Calculated properties

Calculations on Nb10Ge6C (P-31m) with r2SCAN yield a formation energy per atom of -0.61 eV per atom.
With r2SCAN, we obtain for CaPb(BO3)2 (R-3, rhombohedral) a formation energy per atom of -2.35 eV per atom.
With r2SCAN, we obtain for Pt2Ga (Pmma) a formation energy per atom of -0.57 eV per atom.
Calculations on copper zirconium telluride (Cu2ZrTe3) (C2/m, monoclinic) with r2SCAN yield a formation energy per atom of -0.61 eV per atom.